monoclinic HfO₂ (P2₁/c, #14), Rhᵢ center, charge +3, atom: Rh with 6 O at 2.01 to 2.16 Å and 2 Hf at 2.59 Å, part of the defect
functional: r²SCAN ΔSCF
remark: such values missed their lab check, which had only other elements
Rh 3d BE shift referenced to the rhodium-on-hafnium defect with charge -1: 1.78 eV
initial-state contribution to the Rh 3d core-level shift relative to substitutional Rh on the Hf site in charge state -1: 2.06 eV
final-state component of the Rh 3d CLS (vs. Rh_Hf with q = -1): -0.28 eV

corundum (Al₂O₃), Rhᵢ center, charge -1, atom: Rh with 5 O at 2.00 to 2.56 Å and 4 Al at 2.17 to 2.59 Å, part of the defect
functional: r²SCAN ΔSCF
remark: such values missed their lab check, which had only other elements
Rh 3d BE shift referenced to the rhodium-on-aluminum defect with charge 0: -5.12 eV
initial-state contribution to the Rh 3d core-level shift relative to substitutional Rh on the Al site in charge state 0: -4.89 eV
final-state component of the Rh 3d CLS (vs. Rh_Al with q = 0): -0.23 eV

Hf1 O4 Zr1 (Pc, #7), Rh_Hf center, polar orthorhombic phase, Hf and Zr in alternate (001) planes, charge -3, atom: Rh with 4 O at 2.00 to 2.08 Å and 2 Zr at 2.74 to 2.85 Å, part of the defect
functional: PBEsol ΔSCF on r²SCAN geometries
remark: such values missed their lab check, which had only other elements
Rh 3d BE shift referenced to the rhodium-on-hafnium defect with charge -1: -2.09 eV